DFT results

LiKS in P4/nmm / HSE06 with spin-orbit coupling / calculated band gap Eg 4.13 eV
GaZnAgS₃ in Cm / HSE / calculated band gap Eg 1.98 eV
Mn₃OF₅ in Cmmm / HSE / calculated band gap Eg 2.35 eV
V₃BO₆ in Pnma / r²SCAN / calculated band gap Eg 0.00 eV
Cu2CdSnTeS3 in Cm / r²SCAN / calculated band gap Eg 0.16 eV
ZnMgS₂ in P4̄m2 / DD-r2SCANH with spin-orbit coupling / calculated band gap Eg 4.62 eV
Li₃SbS₄ in Pmn2₁ / HSE / calculated band gap Eg 3.36 eV
Ta₈CN₇ in Fm3̄m / r²SCAN / calculated band gap Eg 0.00 eV